| Crystal | Case | Functional | Si–N(amine) Wiberg bond index | Lowest Si–OH Wiberg bond index | max Wiberg BO for Si–hydroxo bonds |
|---|---|---|---|---|---|
| aqueous species Si(C<sub>2</sub>H<sub>4</sub>NO<sub>2</sub>)(OH)<sub>4</sub>⁻ | trigonal bipyramidal, singlet, ligand bound by 1 amine N; ligand, in any protonation state: glycinate | ωB97M-V/SMD//B3LYP-D4 with no outer waters | 0.36 | 0.62 | 0.73 |